r2SCAN+rVV10 with HSE06 band edges run on RbHoO2(10-14) (R-3m)/CsPbBr3(010) (Pnma) interface (remark: 4f levels left out) finished: valence band offset E_v(film) − E_v(substrate) = -0.854 eV, conduction band offset E_c(film) − E_c(substrate) = 2.54 eV
r2SCAN+rVV10 with HSE06 band edges run on RuSi(110) (P2_13)/OsSi(110) (P2_13) interface, fit 2 finished: valence band offset E_v(film) − E_v(substrate) = -0.221 eV, conduction band offset E_c(film) − E_c(substrate) = -0.319 eV
r2SCAN+rVV10 with HSE06 band edges run on CdCl2(0001) (R-3m)/KBiS2(11-20) (R-3m) interface finished: valence band offset E_v(film) − E_v(substrate) = -3.56 eV, conduction band offset E_c(film) − E_c(substrate) = -0.391 eV
r2SCAN+rVV10 with HSE06 band edges run on InOF(101) (Fddd)/SrH2(011) (Pnma) interface finished: valence band offset E_v(film) − E_v(substrate) = -1.46 eV, conduction band offset E_c(film) − E_c(substrate) = -2.53 eV
r2SCAN+rVV10 with HSE06 band edges run on Pnma NaMgF3(010) on Aem2 Bi2TeO5(100) finished: valence band offset E_v(film) − E_v(substrate) = -3.11 eV, conduction band offset E_c(film) − E_c(substrate) = 3.41 eV
r2SCAN+rVV10 with HSE06 band edges run on SrCl2(111) (Fm-3m)/Ba3As2O8(0001) (R-3m) interface finished: valence band offset E_v(film) − E_v(substrate) = -2.17 eV, conduction band offset E_c(film) − E_c(substrate) = -1.79 eV
r2SCAN+rVV10 with HSE06 band edges run on ZnAl2Te4(100) (I-4)/AgGaS2(101) (I-42d) interface finished: valence band offset E_v(film) − E_v(substrate) = 0.157 eV, conduction band offset E_c(film) − E_c(substrate) = 0.0819 eV
r2SCAN+rVV10 with HSE06 band edges run on Al2O3(01-12) (R-3c)/CaMg2N2(10-11) (P-3m1) interface, fit 2 finished: valence band offset E_v(film) − E_v(substrate) = -2.90 eV, conduction band offset E_c(film) − E_c(substrate) = 1.99 eV
r2SCAN+rVV10 with HSE06 band edges run on Nd2O3(01-11) (P-3m1)/PbTi3O7(001) (P2_1/m) interface, fit 4 (remark: 4f levels left out) finished: valence band offset E_v(film) − E_v(substrate) = -0.873 eV, conduction band offset E_c(film) − E_c(substrate) = 1.11 eV
r2SCAN+rVV10 with HSE06 band edges run on BiOCl(001) (P4/nmm)/Sb2Se3(100) (Pnma) interface finished: valence band offset E_v(film) − E_v(substrate) = -2.67 eV, conduction band offset E_c(film) − E_c(substrate) = -0.649 eV
r2SCAN+rVV10 with HSE06 band edges run on TaVO5(100) (Pnma)/MoSe2(0001) (P6_3/mmc) interface finished: valence band offset E_v(film) − E_v(substrate) = -3.19 eV, conduction band offset E_c(film) − E_c(substrate) = -1.09 eV
r2SCAN+rVV10 with HSE06 band edges run on Li2CN2(101) (I4/mmm)/TiO2(101) (P4_2/mnm) interface finished: valence band offset E_v(film) − E_v(substrate) = 0.711 eV, conduction band offset E_c(film) − E_c(substrate) = 2.25 eV
r2SCAN+rVV10 with HSE06 band edges run on MgO(100) (Fm-3m)/LuN(100) (Fm-3m) interface finished: valence band offset E_v(film) − E_v(substrate) = -2.78 eV, conduction band offset E_c(film) − E_c(substrate) = 2.85 eV
r2SCAN+rVV10 with HSE06 band edges run on PbCl2(101) (Pnma)/AgAlTe2(110) (I-42d) interface finished: valence band offset E_v(film) − E_v(substrate) = -3.13 eV, conduction band offset E_c(film) − E_c(substrate) = -0.833 eV
r2SCAN+rVV10 with HSE06 band edges run on Ar(111) (Fm-3m)/Ca3AsN(100) (Pnma) interface finished: valence band offset E_v(film) − E_v(substrate) = -9.19 eV, conduction band offset E_c(film) − E_c(substrate) = -0.410 eV
r2SCAN+rVV10 with HSE06 band edges run on CdS(0001)A (P6_3mc)/Bi2Se3(0001) (R-3m) interface finished: valence band offset E_v(film) − E_v(substrate) = 0.172 eV, conduction band offset E_c(film) − E_c(substrate) = 2.14 eV
r2SCAN+rVV10 with HSE06 band edges run on KI(100) (Fm-3m)/Ba2OTe(001) (P4/nmm) interface finished: valence band offset E_v(film) − E_v(substrate) = -1.41 eV, conduction band offset E_c(film) − E_c(substrate) = 0.882 eV
r2SCAN+rVV10 with HSE06 band edges run on MgSiN2(100) (Pna2_1)/Ge(100) (Fd-3m) interface finished: valence band offset E_v(film) − E_v(substrate) = -2.10 eV, conduction band offset E_c(film) − E_c(substrate) = 2.82 eV
r2SCAN+rVV10 with HSE06 band edges run on Ge(110) (Fd-3m)/Bi2MgO6(110) (P4_2/mnm) interface finished: valence band offset E_v(film) − E_v(substrate) = 1.69 eV, conduction band offset E_c(film) − E_c(substrate) = 1.29 eV
r2SCAN+rVV10 with HSE06 band edges run on Fm-3m KF(100) on Fm-3m SrO(100), fit 2 finished: valence band offset E_v(film) − E_v(substrate) = -3.46 eV, conduction band offset E_c(film) − E_c(substrate) = 0.169 eV
r2SCAN+rVV10 with HSE06 band edges run on PbSb2O6(10-12) (P-31m)/SrTiO3(100) (Pm-3m) interface finished: valence band offset E_v(film) − E_v(substrate) = 0.240 eV, conduction band offset E_c(film) − E_c(substrate) = 0.119 eV
r2SCAN+rVV10 with HSE06 band edges run on Fm-3m LiI(100) on Fm-3m PbS(100), fit 2 finished: valence band offset E_v(film) − E_v(substrate) = -1.58 eV, conduction band offset E_c(film) − E_c(substrate) = 2.94 eV
r2SCAN+rVV10 with HSE06 band edges run on KYS2(0001) (R-3m)/RbTmS2(0001) (R-3m) interface, fit 3 (remark: 4f levels left out) finished: valence band offset E_v(film) − E_v(substrate) = -0.0421 eV, conduction band offset E_c(film) − E_c(substrate) = 0.0272 eV
r2SCAN+rVV10 with HSE06 band edges run on F-43m BAs(110) on Fd-3m ZnGa2O4(110) finished: valence band offset E_v(film) − E_v(substrate) = 3.30 eV, conduction band offset E_c(film) − E_c(substrate) = 0.639 eV
r2SCAN+rVV10 with HSE06 band edges run on BaF2(110) (Fm-3m)/Ag3AsS3(11-20) (R3c) interface finished: valence band offset E_v(film) − E_v(substrate) = -4.22 eV, conduction band offset E_c(film) − E_c(substrate) = 2.84 eV
r2SCAN+rVV10 with HSE06 band edges run on F-43m BN(110) on F-43m InP(110) finished: valence band offset E_v(film) − E_v(substrate) = -2.45 eV, conduction band offset E_c(film) − E_c(substrate) = 1.96 eV
r2SCAN+rVV10 with HSE06 band edges run on SrF2(111) (Fm-3m)/MnTe(0001) (P6_3/mmc) interface finished: valence band offset E_v(film) − E_v(substrate) = -3.76 eV, conduction band offset E_c(film) − E_c(substrate) = 4.24 eV
r2SCAN+rVV10 with HSE06 band edges run on P63/m Si3N4(11-20) on Fm-3m BaO(100), fit 2 finished: valence band offset E_v(film) − E_v(substrate) = 0.149 eV, conduction band offset E_c(film) − E_c(substrate) = 2.71 eV
r2SCAN+rVV10 with HSE06 band edges run on P42/mnm GeO2(100) on F-43m SiC(100), fit 2 finished: valence band offset E_v(film) − E_v(substrate) = -2.60 eV, conduction band offset E_c(film) − E_c(substrate) = -1.08 eV
r2SCAN+rVV10 with HSE06 band edges run on Li2S(111) (Fm-3m)/CeO2(111) (Fm-3m) interface finished: valence band offset E_v(film) − E_v(substrate) = 1.40 eV, conduction band offset E_c(film) − E_c(substrate) = 2.25 eV
r2SCAN+rVV10 with HSE06 band edges run on ScAl3N4(010) (Cm) [wurtzite (11-20)]/GdTaO4(001) (P2/c) interface (remark: 4f levels left out) finished: valence band offset E_v(film) − E_v(substrate) = 0.820 eV, conduction band offset E_c(film) − E_c(substrate) = 0.257 eV
r2SCAN+rVV10 with HSE06 band edges run on CdBr2(0001) (P6_3mc) [4H polytype]/Ag2BaSnS4(100) (I222) interface, fit 2 finished: valence band offset E_v(film) − E_v(substrate) = -2.88 eV, conduction band offset E_c(film) − E_c(substrate) = -0.311 eV